Ag2CoAlF7 in Imma, Cl substituting for F (next to 2 Co), 1 in 28 by r2SCAN meta-GGA → net spin moment of the cell 12 μB, largest spin moment on one atom 2.704 μB
AgPb2ClBr4 in C2/m, Bi substituting for Pb, 1 in 6 by LAK → net spin moment of the cell 1 μB, largest spin moment on one atom 0.617 μB
UBaSi2O8 in Cmcm, Ga at the Si position (Ga_Si), 1/4 substitution by r2SCAN meta-GGA → net spin moment of the cell 1 μB, largest spin moment on one atom 0.181 μB
Al4Cu2CoRu in P4mm by DFT (PBEsol) → net spin moment of the cell 0.925 μB, largest spin moment on one atom 0.310 μB
TaLaO4 in Cmc21, Rh at the Ta position (Rh_Ta), dopant: Rh, 25% by PBEsol+SOC → net spin moment of the cell 1.975 μB, largest spin moment on one atom 0.960 μB, largest orbital moment on one atom, in size 0.049 μB
AgRb5Sb2 in R-3m, neutral vacant Sb site (Vac_Sb), 32 atoms per supercell by r2SCAN meta-GGA (remark: doubtful: the moment doesn't fit the electron count, so bands are partly filled on this k-mesh) → net spin moment of the cell 0.750 μB, largest spin moment on one atom 0.008 μB
CaB4O7 in Pmn21, #31, Zn substitutional on B (site 2 of 2), 1 out of 16 by PBEsol+D3 → net spin moment of the cell 1 μB, largest spin moment on one atom 0.324 μB
Cd3Zn2S5 in C2, P substituting for S (site 2 of 3), 10% P by DFT (PBEsol) (remark: doubtful) → net spin moment of the cell 0.122 μB, largest spin moment on one atom 0.029 μB
NbVO5 in C2/m, Sn substituting for Nb, 1 in 6 by DFT (PBEsol) → net spin moment of the cell 1 μB, largest spin moment on one atom 0.604 μB
HgB4O7 in Pmn21, neutral Hg vacancy, 48-atom cell by r2SCAN meta-GGA → net spin moment of the cell 2 μB, largest spin moment on one atom 0.346 μB
LiCl in F-43m, neutral vacant Cl site (Vac_Cl), 54 atoms per supercell by DFT (PBEsol) → net spin moment of the cell 1 μB, largest spin moment on one atom 0.038 μB
Sr2HfTiO6 in C2/m, neutral Hf-on-Sr antisite, 30-atom cell by DFT (PBEsol) → net spin moment of the cell 2 μB, largest spin moment on one atom 0.502 μB
SnHf2S4Se2 in P-3m1, P at the Se position (P_Se), 1/8 substitution by rVV10 (remark: doubtful: the moment doesn't fit the electron count, so bands are partly filled on this k-mesh) → net spin moment of the cell 0.778 μB, largest spin moment on one atom 0.150 μB
FeNaSe2O8 in C2/m, H at the O position (H_O) (site 3 of 3), 1/24 substitution by r2SCAN meta-GGA → net spin moment of the cell 14 μB, largest spin moment on one atom 3.943 μB
Mn2SCl2 in C2/m, Fe at the Mn position (Fe_Mn), 1/12 substitution by TASK → net spin moment of the cell 1 μB, largest spin moment on one atom 4.561 μB
SeS2 in P1, Bi substituting for Se (site 1 of 2), 1 in 12 by rVV10 → net spin moment of the cell 1 μB, largest spin moment on one atom 0.262 μB
In5Al2N2P5 in Imm2, neutral Al vacancy (next to 4 P), 28-atom cell by N12 (remark: doubtful) → net spin moment of the cell 0.029 μB, largest spin moment on one atom 0.003 μB
wolframite-type WMgO4, Co at the W position (Co_W), dopant: Co, 12.5% by LDA+U → net spin moment of the cell 3 μB, largest spin moment on one atom 1.309 μB
Ba3SiO5 in I4/mcm, Fe at the Si position (Fe_Si), 1/4 substitution by r2SCAN meta-GGA → net spin moment of the cell 4 μB, largest spin moment on one atom 3.021 μB
Li2TeI6, neutral vacant Li site (Vac_Li) in a sheet, 63 atoms per supercell by DFT (PBEsol) → net spin moment of the cell 1 μB, largest spin moment on one atom 0.079 μB
zinc-blende ZnSe in F-43m, Ru substituting for Zn, 1 in 16 by DFT-LDA (remark: doubtful: a missing or small moment may come from starting with too little spin, or none) → net spin moment of the cell 2 μB, largest spin moment on one atom 1.440 μB
InNbO4 in P2/c, Se substituting for In, 1 in 4 by r2SCAN+rVV10 → net spin moment of the cell 1 μB
NiCoY2O6 in R-3, neutral Co-on-Y antisite (Co_Y), 40 atoms per supercell by r2SCAN+rVV10 → net spin moment of the cell 16 μB, largest spin moment on one atom 2.872 μB
Hf2ZrTiO8 in P-42m, Nb substituting for Ti, 1 in 4 by rev-vdW-DF2 → net spin moment of the cell 1 μB, largest spin moment on one atom 0.745 μB